{"formula": "carbon dangling bond (C on a top-layer Si site, with three C neighbors) near the interface between SiO₂ and the polar faces of 4H-SiC (model 4)", "case": "0.9 Å into the 4H-SiC from interface 1, the Si face, (0001), of 4H-SiC against SiO2, total charge +1, reaction: C-H → bare C + H in a nearby bond", "xc": "DFT-HSE06", "remark": "one path at one site in one model; the bonds that change differ from those named; more than one step, with one saddle converged; this method missed its lab check", "energy of the transition state relative to the neutral passivated site alone and a hole at the valence edge of 4H-SiC [eV]": 2.12}